DFT results

Task: estimate the PET-MAD-S 1.6 (machine-learned potential) result for neutral H at an interstitial site in monoclinic Mo2Si3C5 [Cm] (vs. pure elements, 30 atoms/cell).
Answer: E_form 0.8 eV